Simulation summary

At the r2SCAN meta-GGA level, rhombohedral lanthanum aluminate (at 600 K) shows a lattice contribution to the thermal conductivity of 5.4 W/m·K, a lattice thermal conductivity without isotope scattering of 5.4 W/m·K, a lattice thermal conductivity of a polycrystal with 100 nm grains of 5.1 W/m·K, a phononic thermal diffusivity of 1.6 mm²/s, a volumetric heat capacity at constant volume of 3.50 MJ/(m³ K) and a specific-heat-weighted anharmonic phonon linewidth in percent of frequency of 4.6.
According to r2SCAN meta-GGA, iridium(III) sulfide in No. 60 (at 300 K) has a lattice thermal conductivity along the a axis of 22 W/m·K, a b-axis lattice thermal conductivity of 31 W/m·K and a c-axis lattice thermal conductivity of 30 W/m·K.
According to r²SCAN+rVV10, La3AlS6 in Cmc21 (at 600 K) has a lattice contribution to the thermal conductivity of 1.7 W/m·K, a lattice thermal conductivity without isotope scattering of 1.7 W/m·K, a lattice thermal conductivity of a polycrystal with 100 nm grains of 1.2 W/m·K, a phononic thermal diffusivity of 1.1 mm²/s, a volumetric heat capacity at constant volume of 1.56 MJ/(m³ K) and a specific-heat-weighted anharmonic phonon linewidth in percent of frequency of 3.3.
According to r2SCAN meta-GGA, Zn₂VN₃ in No. 36 (at 600 K) has a lattice contribution to the thermal conductivity of 12 W/m·K, a lattice thermal conductivity without isotope scattering of 12 W/m·K, a lattice thermal conductivity of a polycrystal with 100 nm grains of 6.0 W/m·K, a phononic thermal diffusivity of 3.6 mm²/s, a volumetric heat capacity at constant volume of 3.30 MJ/(m³ K) and a specific-heat-weighted anharmonic phonon linewidth in percent of frequency of 2.9.
According to r²SCAN+rVV10, BiAuO3 in Pnma (at 300 K) has a lattice thermal conductivity along the a axis of 2.4 W/m·K, a b-axis lattice thermal conductivity of 9.2 W/m·K and a c-axis lattice thermal conductivity of 7.3 W/m·K.
According to r2SCAN meta-GGA, CaMg₂SbN in No. 123 (at 600 K) has a lattice contribution to the thermal conductivity of 2.6 W/m·K, a lattice thermal conductivity without isotope scattering of 2.6 W/m·K, a lattice thermal conductivity of a polycrystal with 100 nm grains of 2.2 W/m·K, a phononic thermal diffusivity of 1.2 mm²/s, a volumetric heat capacity at constant volume of 2.16 MJ/(m³ K) and a specific-heat-weighted anharmonic phonon linewidth in percent of frequency of 6.3.
According to r2SCAN meta-GGA, Sr₆HfO₈ in No. 225 (at 300 K) has a lattice contribution to the thermal conductivity of 4.8 W/m·K, a lattice thermal conductivity without isotope scattering of 4.8 W/m·K, a lattice thermal conductivity of a polycrystal with 100 nm grains of 3.1 W/m·K, a phononic thermal diffusivity of 2.3 mm²/s, a volumetric heat capacity at constant volume of 2.07 MJ/(m³ K) and a specific-heat-weighted anharmonic phonon linewidth in percent of frequency of 2.8.
According to r²SCAN+U, CaLaCrTiO₆ in No. 7 (at 600 K) has a lattice thermal conductivity along the a axis of 2.9 W/m·K, a b-axis lattice thermal conductivity of 2.8 W/m·K and a c-axis lattice thermal conductivity of 2.8 W/m·K.
At the r2SCAN meta-GGA level, LaYO₂(O₂) in No. 8 (at 600 K) shows a lattice contribution to the thermal conductivity of 4.1 W/m·K, a lattice thermal conductivity without isotope scattering of 4.1 W/m·K, a lattice thermal conductivity of a polycrystal with 100 nm grains of 3.2 W/m·K, a phononic thermal diffusivity of 1.5 mm²/s, a volumetric heat capacity at constant volume of 2.76 MJ/(m³ K) and a specific-heat-weighted anharmonic phonon linewidth in percent of frequency of 5.3.
At the r2SCAN meta-GGA level, Na₂ReO₃ in No. 193 (at 600 K) shows a lattice thermal conductivity along the a axis of 1.8 W/m·K, a b-axis lattice thermal conductivity of 1.8 W/m·K and a c-axis lattice thermal conductivity of 1.5 W/m·K.
According to r²SCAN+U, V₂SiO₄ in No. 62 (at 300 K) has a lattice contribution to the thermal conductivity of 20 W/m·K, a lattice thermal conductivity without isotope scattering of 20 W/m·K, a lattice thermal conductivity of a polycrystal with 100 nm grains of 10 W/m·K, a phononic thermal diffusivity of 7.7 mm²/s, a volumetric heat capacity at constant volume of 2.59 MJ/(m³ K) and a specific-heat-weighted anharmonic phonon linewidth in percent of frequency of 0.73.
According to r²SCAN+rVV10, K₂CuNbSe₄ in No. 70 (at 300 K) has a lattice thermal conductivity along the a axis of 1.1 W/m·K, a b-axis lattice thermal conductivity of 0.53 W/m·K and a c-axis lattice thermal conductivity of 0.37 W/m·K.
According to r²SCAN+rVV10, AgAlGeSe₄ in No. 82 (at 600 K) has a lattice thermal conductivity along the a axis of 0.87 W/m·K, a b-axis lattice thermal conductivity of 0.87 W/m·K and a c-axis lattice thermal conductivity of 0.92 W/m·K.
According to r2SCAN meta-GGA, MgGa₂SiN₄ in No. 121 (at 300 K) has a lattice thermal conductivity along the a axis of 89 W/m·K, a b-axis lattice thermal conductivity of 89 W/m·K and a c-axis lattice thermal conductivity of 81 W/m·K.
At the r²SCAN+rVV10 level, RhGeTe₃ in No. 148 (at 600 K) shows a lattice contribution to the thermal conductivity of 5.5 W/m·K, a lattice thermal conductivity without isotope scattering of 5.6 W/m·K, a lattice thermal conductivity of a polycrystal with 100 nm grains of 2.9 W/m·K, a phononic thermal diffusivity of 3.6 mm²/s, a volumetric heat capacity at constant volume of 1.53 MJ/(m³ K) and a specific-heat-weighted anharmonic phonon linewidth in percent of frequency of 2.2.
At the r2SCAN meta-GGA level, silver metaborate in No. 122 (at 300 K) shows a lattice thermal conductivity along the a axis of 8.4 W/m·K, a b-axis lattice thermal conductivity of 8.4 W/m·K and a c-axis lattice thermal conductivity of 7.9 W/m·K.
According to r2SCAN meta-GGA, MoAl3 in C2/m (at 600 K) (remark: metallic, and in good metals electrons carry most of the heat; the lattice part leaves out scattering by electrons, so may be too high) has a lattice thermal conductivity along the a axis of 5.5 W/m·K, a b-axis lattice thermal conductivity of 6.8 W/m·K and a c-axis lattice thermal conductivity of 5.2 W/m·K.
At the r2SCAN meta-GGA level, Ca₃AsN in No. 62 (at 600 K) shows a lattice thermal conductivity along the a axis of 1.4 W/m·K, a b-axis lattice thermal conductivity of 1.4 W/m·K and a c-axis lattice thermal conductivity of 1.4 W/m·K.
At the r²SCAN+rVV10 level, cadmium indium selenide in No. 121 (at 300 K) shows a lattice thermal conductivity along the a axis of 4.8 W/m·K, a b-axis lattice thermal conductivity of 4.8 W/m·K and a c-axis lattice thermal conductivity of 3.3 W/m·K.
At the r²SCAN+rVV10 level, demicheleite-(Br) (bismuth sulfobromide) in No. 62 (at 300 K) shows a lattice contribution to the thermal conductivity of 1.2 W/m·K, a lattice thermal conductivity without isotope scattering of 1.2 W/m·K, a lattice thermal conductivity of a polycrystal with 100 nm grains of 0.96 W/m·K, a phononic thermal diffusivity of 0.83 mm²/s, a volumetric heat capacity at constant volume of 1.44 MJ/(m³ K) and a specific-heat-weighted anharmonic phonon linewidth in percent of frequency of 2.7.
At the r²SCAN+rVV10 level, AlCrS₃ in No. 36 (at 600 K) shows a lattice contribution to the thermal conductivity of 10 W/m·K, a lattice thermal conductivity without isotope scattering of 10 W/m·K, a lattice thermal conductivity of a polycrystal with 100 nm grains of 6.2 W/m·K, a phononic thermal diffusivity of 4.9 mm²/s, a volumetric heat capacity at constant volume of 2.06 MJ/(m³ K) and a specific-heat-weighted anharmonic phonon linewidth in percent of frequency of 1.4.
At the r2SCAN meta-GGA level, zincospiroffite (Zn₂Te₃O₈) (at 300 K) shows a lattice contribution to the thermal conductivity of 1.8 W/m·K, a lattice thermal conductivity without isotope scattering of 1.8 W/m·K, a lattice thermal conductivity of a polycrystal with 100 nm grains of 1.5 W/m·K, a phononic thermal diffusivity of 0.83 mm²/s, a volumetric heat capacity at constant volume of 2.21 MJ/(m³ K) and a specific-heat-weighted anharmonic phonon linewidth in percent of frequency of 3.7.
According to r2SCAN meta-GGA, BiGa₂S₄ in No. 126 (at 300 K) has a lattice contribution to the thermal conductivity of 4.6 W/m·K, a lattice thermal conductivity without isotope scattering of 4.7 W/m·K, a lattice thermal conductivity of a polycrystal with 100 nm grains of 2.6 W/m·K, a phononic thermal diffusivity of 3.0 mm²/s, a volumetric heat capacity at constant volume of 1.51 MJ/(m³ K) and a specific-heat-weighted anharmonic phonon linewidth in percent of frequency of 1.8.
At the r2SCAN meta-GGA level, Sr₃Cu₂O₅ in No. 71 (at 300 K) shows a lattice contribution to the thermal conductivity of 7.3 W/m·K, a lattice thermal conductivity without isotope scattering of 7.4 W/m·K, a lattice thermal conductivity of a polycrystal with 100 nm grains of 4.9 W/m·K, a phononic thermal diffusivity of 2.9 mm²/s, a volumetric heat capacity at constant volume of 2.55 MJ/(m³ K) and a specific-heat-weighted anharmonic phonon linewidth in percent of frequency of 2.3.